Simulation summary

[r2SCAN+U] Cs2GaNpBr6 (C2/m): magnetic moment at the Np site = 3.77 Bohr magnetons
[r²SCAN] ZrFe4Si2 (Pnnm): magnetic moment at the Zr site = -0.08 Bohr magnetons, magnetic moment at the Si site = -0.06 Bohr magnetons
[r2SCAN+U] ZnVP2O7 (P-1): magnetic moment at the V site = 2.21 Bohr magnetons
[r²SCAN] CeYP2 (R-3m): magnetic moment at the Ce site = 0.83 Bohr magnetons